crystal & symmetry & method & result \\
\hline
geikielite (MgTiO$_{3}$) & - & HSE06 & electronic permittivity 4.10; lowest optical vibration at Γ 224 cm⁻¹; highest vibration at Γ, with the longitudinal shift 829 cm⁻¹ \\
CsNbS$_{5}$ & P2$_{1}$/c & r2SCANh & electronic permittivity 4.91; lowest optical vibration at Γ 8 cm⁻¹; highest vibration at Γ, with the longitudinal shift 541 cm⁻¹ \\
Er3GaS6 & Cmc21 & r2SCAN & electronic permittivity 6.08 \\
CdNi$_{2}$TeO$_{6}$ & R3 & HSE06, on the structure from r2SCAN+U & electronic permittivity 4.22 \\
SbP$_{3}$O$_{9}$ & Cc & r2SCAN & electronic permittivity 2.71; lowest optical vibration at Γ 44 cm⁻¹; highest vibration at Γ, with the longitudinal shift 1328 cm⁻¹; mean frequency of the polar vibrations 109 cm⁻¹ \\
tetragonal SrSnO$_{3}$ & - & r2SCANh & electronic permittivity 3.77; lowest optical vibration at Γ -70 cm⁻¹; highest vibration at Γ, with the longitudinal shift 793 cm⁻¹ \\
K$_{3}$B$_{6}$O$_{10}$Cl & R3m & r2SCANh & electronic permittivity 2.37; lowest optical vibration at Γ 65 cm⁻¹; highest vibration at Γ, with the longitudinal shift 1457 cm⁻¹ \\
GeV$_{3}$O$_{9}$ & P4/ncc & HSE06, on the structure from r2SCAN+U & electronic permittivity 3.59 \\